GGA-PBEsol predicts that V₄SO₇ (space group Imm2, #44) (dopants close together) has a lattice constant a of 6.307 Å, a lattice constant b of 11.62 Å, a lattice constant c of 6.874 Å and a shortest distance between the two S atoms of 2.582 Å.

r²SCAN gives neutral antisite iron on the germanium sublattice (Fe_Ge) (site 3 of 3) in Y₂FePt₃Ge₄ (space group P-4m2, #115) (periodic cell with 30 atoms) a density of states within about 0.4 eV of the Fermi level of 0.492 states/eV per atom, a spin polarisation near the Fermi level of -13.50 %, a net spin moment of the cell of 10.71 μB and a largest spin moment on one atom of 3.023 μB.

HSE12 gives a (001)-oriented surface of MnAl₂Ge (space group Cmcm, #63) (slab thickness = 3.9 Å) (remark: doubtful) a work function of 4.4 eV.

DFT-LDA predicts that a free-standing 2D crystal of MgSnSi₂O₆ (space group R3, #146) (2 ML) has a mean electron effective mass of 1.26 electron masses.